Calculated properties

Compound  Symmetry  Case  Theory  Result
niobium selenide (NbSe2)  P6_3/mmc  2D sheet, 1 monolayer  PBE+D3(BJ)  average nearest-neighbor distance 2.601 Å; separation of the outermost nuclei along the surface normal 3.369 Å; unit-cell edge length a 3.434 Å
ordered Cs0.5Rb0.5I  -  thin (11-20)-oriented layer, slab thickness ca. 11 Å, Miller indices {110} in the underlying cubic lattice, Tl substitution at the outermost Rb positions  PBE  average nearest-neighbor distance 3.569 Å; separation of the outermost nuclei along the surface normal 8.158 Å; dNN between a substituted site and the rest of the film 3.368 Å
(11-20) InAlCTe surface  R3m  5.4 Å thin film  PBEsol  average nearest-neighbor distance 2.222 Å; separation of the film's two opposite outermost atomic planes 4.779 Å; min. internuclear distance 1.924 Å
ordered SnS0.5Se1.5  P-3m1  2D sheet, 1 monolayer  PBE+D3(BJ)  average nearest-neighbor distance 2.668 Å; separation of the outermost nuclei along the surface normal 3.227 Å; unit-cell edge length a 7.561 Å
HfZrSi2  Pmc21  (010) surface, 5.3 Å film  PBE  average nearest-neighbor distance 2.566 Å; separation of the film's two opposite outermost atomic planes 4.218 Å; min. internuclear distance 2.425 Å
(10-10) wurtzite LiI surface  -  4.0 Å thin film  PBE  average nearest-neighbor distance 2.689 Å; separation of the film's two opposite outermost atomic planes 1.774 Å; min. internuclear distance 2.689 Å
ordered In0.5Ga0.5Se  P3m1  2D sheet, 1 monolayer  PBE+D3(BJ)  average nearest-neighbor distance 2.572 Å; separation of the outermost nuclei along the surface normal 5.126 Å; unit-cell edge length a 3.892 Å
SrCuZnGe2  I-4m2  (100) surface, 6.3 Å film  PBEsol  average nearest-neighbor distance 2.600 Å; separation of the film's two opposite outermost atomic planes 4.696 Å; min. internuclear distance 2.433 Å